First-principles data

With r2SCAN with HSE06's shift, we obtain for amorphous Hf50Sc50 oxide (remark: a learned potential made the glass) a calculated optical gap E_opt from Tauc extrapolation of 5.49 eV and a n at 633 nm of 2.102.
Calculations on a-Te-Ge-Se (20 at.% Ge and 14.4 at.% Se, balance Te) with HSE06 (remark: a learned potential made the glass) yield a calculated electronic band gap ignoring tail states of 1.43 eV.